DFT results

formula	case	functional	remark	total reaction energy per atom removed [eV]
α-AlF₃ (011̄2) surface with one additional AlF₃ unit on it	reaction Al* + 3 F* + H2(g) → AlHF2(g) + HF(g) at the added Al atom (originally bonded to 5 F), A = 1.92 nm² per surface cell	RPBE//r2SCAN+rVV10	r2SCAN+rVV10 missed its lab check on which materials etch	3.24
fluorine-passivated α-Al₂O₃(0001) with 15.3 fluorine atoms per nm²	reaction Al* + 3 F* + SiI4(g) → Al vacancy + AlF2I(g) + SiFI3(g) at a top Al atom (originally bonded to 3 O and 3 F), A = 1.37 nm² per surface cell	ωB97M-V//r2SCAN+rVV10	r2SCAN+rVV10 missed its lab check on which materials etch	4.42
amorphous HfO2 with 6.7 F per nm²	reaction Hf* + 4 F* + H(Me2amd)(g) → Hf vacancy + HfF3(Me2amd)(g) + HF(g) (Me2amd = N,N'-dimethylacetamidinate) at a top Hf atom (originally bonded to 5 F and 1 O), 1.19 nm² cell	r2SCAN+rVV10	this method missed its lab check on which materials etch; one patch of a glass that a learned potential made; the surface is metastable, as it has a lower form	4.51
fluorinated β-Ga2O3(010), with 11.6 F per nm²	reaction Ga* + 3 F* + H2(g) → Ga vacancy + GaHF2(g) + HF(g) at a top Ga atom (originally bonded to 3 F and 2 O), 1.37 nm² cell	ωB97M-V//r2SCAN+rVV10	r2SCAN+rVV10 missed its lab check on which materials etch; the surface is metastable, as it has a lower form	5.12